Compound; Space group; Functional; Calculated minimum direct band gap [eV]
C₂BrNO; P1̄; DD-RSH-CAM; 7.356